Within r²SCAN molecular dynamics, one impact of a neutral 5 eV F atom on clean m-HfO₂(1̄11) (target at 0 K, bombarded at normal incidence, line of incidence 0.80 Å from O (1.2 Å below the surface) and 1.59 Å from Hf (1.2 Å below), depth zero at the highest host atom, negative on the vacuum side) (remark: the total energy wasn't well conserved; one trajectory, not a mean) is found to have a kinetic energy of the projectile (at 1.2 fs) of 5.24 eV, a kinetic energy of the projectile (at 9.8 fs) of 5.43 eV, a kinetic energy of the projectile (at 18.2 fs) of 5.63 eV, a kinetic energy of the projectile (at 26.6 fs) of 5.48 eV, a kinetic energy of the projectile (at 35.6 fs) of 3.12 eV and a kinetic energy of the projectile (at 41.1 fs) of 0.59 eV.

One impact of a neutral 6.8 eV Xe atom on bare Pt(111) (incident at 45° from the normal, on a line that passes 0.88 Å from Pt at the top and 1.29 Å from Pt at the top, slab at 0 K, depths below the host's highest atom, negative above it) was studied in r²SCAN molecular dynamics (remark: one trajectory, not a mean), where its kinetic energy of the projectile (at 119.5 fs) equals 2.59 eV, its kinetic energy of the projectile (at 143 fs) equals 2.57 eV, its kinetic energy of the projectile (at 202.8 fs) equals 3.33 eV, its kinetic energy of the projectile (at 232.1 fs) equals 3.36 eV, its kinetic energy of the projectile (at 261.4 fs) equals 3.33 eV and its kinetic energy of the projectile (at 320.4 fs) equals 3.26 eV.

Within r²SCAN molecular dynamics, one impact of a neutral 35 eV Ar atom on single-layer MoS₂ (normal incidence, aimed 0.1 Å from the center of the widest gap in the top layer, impact parameters 1.73 and 1.87 Å to two top-layer S atoms, slab temperature 0 K, depth measured from the topmost host atom (negative above it)) (remark: one trajectory, not a mean) is found to have a kinetic energy of the projectile (at 1 fs) of 35.02 eV, a kinetic energy of the projectile (at 6 fs) of 34.86 eV, a kinetic energy of the projectile (at 11 fs) of 33.81 eV, a kinetic energy of the projectile (at 16.2 fs) of 29.96 eV, a kinetic energy of the projectile (at 21.9 fs) of 21.90 eV and a kinetic energy of the projectile (at 28.8 fs) of 14.13 eV.

One impact of a neutral 25 eV Ar atom on Cl-Si(100)(2×1) with one Si-Cl bond on each dimer atom (incident along the normal, aimed at a point 0.1 Å from the middle of the widest gap between the top atoms, on a line that passes 1.90 Å from Si 1.2 Å below the top and 0.15 Å from Si 2.5 Å below the top, slab at 0 K, depths below the host's highest atom, negative above it) was studied in r²SCAN molecular dynamics (remark: one trajectory, not a mean), where its kinetic energy of the projectile (at 556 fs) equals 0.03 eV.

One impact of a neutral 25 eV He atom on clean W(100) (normal incidence, impact parameters 0.81 Å to top-layer W and 1.67 Å to W at depth 1.5 Å, slab at 0 K, depth measured from the topmost host atom, positive inward) was studied in r²SCAN molecular dynamics (remark: one trajectory, not a mean), where its kinetic energy of the projectile (at 0.4 fs) equals 24.98 eV, its kinetic energy of the projectile (at 2.2 fs) equals 24.92 eV, its kinetic energy of the projectile (at 4.1 fs) equals 24.78 eV, its kinetic energy of the projectile (at 6 fs) equals 23.84 eV, its kinetic energy of the projectile (at 8 fs) equals 14.86 eV and its kinetic energy of the projectile (at 10.5 fs) equals 18.24 eV.

Within r²SCAN molecular dynamics, one impact of a neutral 42 eV Ar atom on graphite (0001) (incident along the normal, aimed at a point 0.1 Å from the middle of the widest gap between the top atoms, on a line that passes 1.32 Å from C at the top and 1.36 Å from C at the top, slab at 0 K, at the moment of the greatest force on the projectile) (remark: the total energy wasn't well conserved; one trajectory, not a mean) is found to have a kinetic energy of the projectile of 16.68 eV.

One impact of a neutral 5 eV H atom on NH₂- and NH-containing a-Si₃N₄ in a rearranged atomic configuration (target at 0 K, bombarded at normal incidence, line of incidence 1.12 Å from N (4.2 Å below the surface) and 0.41 Å from Si (5.2 Å below), depth zero at the highest host atom, negative on the vacuum side) was studied in r²SCAN molecular dynamics (remark: the total energy wasn't well conserved; one trajectory, not a mean; a learned potential made the glass), where its kinetic energy of the projectile (at 12.5 fs) equals 4.84 eV, its kinetic energy of the projectile (at 14.6 fs) equals 4.10 eV, its kinetic energy of the projectile (at 18.1 fs) equals 1.05 eV, its kinetic energy of the projectile (at 23.1 fs) equals 3.80 eV, its kinetic energy of the projectile (at 34.5 fs) equals 3.54 eV and its kinetic energy of the projectile (at 46.3 fs) equals 3.87 eV.

Within r²SCAN molecular dynamics, one impact of a neutral 25 eV Ar atom on amorphous SiO2 with 1.4 free OH per nm² (incident along the normal, aimed at a point 0.1 Å from the highest Si atom, on a line that passes 1.28 Å from O at the top and 1.96 Å from H 0.1 Å above the top, slab at 0 K, depths below the host's highest atom, negative above it) (remark: one trajectory, not a mean; a learned potential made the glass) is found to have a kinetic energy of the projectile (at 65.8 fs) of 3.35 eV, a kinetic energy of the projectile (at 80.8 fs) of 3.38 eV and a kinetic energy of the projectile (at 95.8 fs) of 3.38 eV.